At the HSE06 at r2SCAN's lattice level, the tin–lithium complex (Sn_Ga–Li_Ga) in wurtzite gallium nitride (charge -1, Cs symmetry) shows a mean separation of the defect's lithium atom from 4 neighbouring nitrogen atoms of 2.027 Å.